First-principles data

Task: estimate the HSE result for Au_Hg (4-fold site) in Cs5Hg19 (space group I4/m) (1-in-19 replacement).
Answer: density of states within about 0.4 eV of the Fermi energy 0.320 states/eV per atom